First-principles data

crystal & system & functional & remark & ¹⁷O QCC (C_Q) [MHz] & asymmetry parameter η of the electric field gradient tensor \\
\hline
amorphous indium gallium zinc oxide with an atomic ratio of In:Ga:Zn = 2:1:1 & O atom (neighbours Ga at 1.97 Å (which has 5 O), Zn at 1.97 Å (4 O), In at 2.06 Å (4 O), In at 2.51 Å (4 O); 2.74 Å from the defect) at an O vacancy holding one H (charge +1; as H on metal; the missing O was bonded to 3 In and 1 Zn; nearest metals Zn at 1.9 Å, In at 2.1 Å, In at 2.5 Å, In at 2.6 Å and Zn at 3.5 Å) & LAK on r²SCAN geometries & such values missed their lab check; a learned potential made the glass; the sign means little, as η is near 1 & 3.36 & 0.91 \\